Simulation summary

Calculations on TiRuNiAl [F-43m] with hybrid DFT (HSE06) yield an enthalpy of formation of -0.79 eV atom⁻¹.